Calculated properties

Formula	Symmetry	Case	Method	Remark	Result
BaO	P42/mnm	Y substituting for Ba, 1 in 16	DD-RSH-CAM	doubtful	total spin magnetic moment of the cell 1 μ_B
MgSe	R3m, no. 160	P<sub>Se</sub> center (site 3 of 3), 1 out of 12	r2SCAN meta-GGA	-	total spin magnetic moment of the cell 1 μ_B; largest local magnetic moment (spin contribution) 0.462 μ_B
stannite Cu<sub>2</sub>CdSnTe<sub>4</sub>	-	Fe<sub>Cu</sub> center, with 12.5% iron	optPBE-vdW	doubtful: the moment doesn't fit the electron count, so bands are partly filled on this k-mesh	total spin magnetic moment of the cell 3.163 μ_B; largest local magnetic moment (spin contribution) 2.840 μ_B
Na<sub>3</sub>TaS<sub>4</sub>	I-42m, no. 121	Ca<sub>Na</sub> center (site 1 of 2), 1 out of 15	r2SCAN meta-GGA	-	total spin magnetic moment of the cell 1 μ_B; largest local magnetic moment (spin contribution) 0.126 μ_B
Ga7AlP4As4	R3m	neutral Ga-on-P antisite (site 4 of 4), 48-atom cell	DFT (PBEsol)	doubtful: the moment doesn't fit the electron count, so bands are partly filled on this k-mesh	total spin magnetic moment of the cell 0.893 μ_B; largest local magnetic moment (spin contribution) 0.109 μ_B
Li<sub>7</sub>TaO<sub>6</sub>	R3, no. 146	Zn<sub>Li</sub> center (site 2 of 3), 1 out of 14	r2SCAN meta-GGA	-	total spin magnetic moment of the cell 1 μ_B; largest local magnetic moment (spin contribution) 0.109 μ_B
CaV<sub>2</sub>O<sub>5</sub>	P2<sub>1</sub>/m, no. 11	P<sub>O</sub> center (next to 3 V), 1 out of 20	DFT (PBEsol)	doubtful: it relaxed to a cell whose proportions differ from the given one's by over 8%	total spin magnetic moment of the cell 1 μ_B; largest local magnetic moment (spin contribution) 0.669 μ_B
AlVO<sub>4</sub>	F-43m, no. 216	P<sub>O</sub> center, 1 out of 16	DFT-LDA	-	total spin magnetic moment of the cell 1 μ_B; largest local magnetic moment (spin contribution) 0.865 μ_B
Ca<sub>2</sub>SbAt	R-3m, no. 166	V<sub>At</sub>[0] center, simulation box of 28 atoms	DFT (PBEsol)	-	total spin magnetic moment of the cell 1.001 μ_B; largest local magnetic moment (spin contribution) 0.016 μ_B
SrRuFeO6	P312	Os substituting for Fe, 1 in 6	r2SCAN meta-GGA	doubtful: a reported test of magnetic order or of stability may not show what is said of it	total spin magnetic moment of the cell 32 μ_B
CsBr<sub>3</sub>	Pnma, no. 62	Te<sub>Br</sub> center (4-fold site), 1 out of 24	DFT (PBEsol)	-	total spin magnetic moment of the cell 1 μ_B; largest local magnetic moment (spin contribution) 0.332 μ_B
Mg<sub>4</sub>TiSiO<sub>8</sub>	C2/m, no. 12	Bi<sub>Si</sub> center, 1 out of 4	r2SCAN meta-GGA	-	total spin magnetic moment of the cell 1 μ_B; largest local magnetic moment (spin contribution) 0.206 μ_B
Ba<sub>2</sub>OFAt	C2/m, no. 12	La<sub>Ba</sub> center (5-fold site), 1 out of 12	DFT (PBEsol)	doubtful: the k-mesh, or the interpolation on it, may be too coarse	total spin magnetic moment of the cell 0.926 μ_B
monoclinic ordered Rb₀.₅K₁.₅CuAs	Pm	neutral missing arsenic atom (8-fold site), 32-atom cell	DFT (PBEsol)	doubtful	total spin magnetic moment of the cell 0.273 μ_B; largest local magnetic moment (spin contribution) 0.017 μ_B
Te<sub>4</sub>O<sub>9</sub>	R-3, no. 148	Ge<sub>Te</sub> center (6-fold site), 1 out of 8	r2SCAN meta-GGA	-	total spin magnetic moment of the cell 1.999 μ_B; largest local magnetic moment (spin contribution) 0.162 μ_B
Sr<sub>3</sub>Cd<sub>2</sub>P<sub>4</sub>	C2/m, no. 12	Ge<sub>P</sub> center (8-fold site), 1 out of 16	DFT-LDA	doubtful	total spin magnetic moment of the cell 0.350 μ_B; largest local magnetic moment (spin contribution) 0.031 μ_B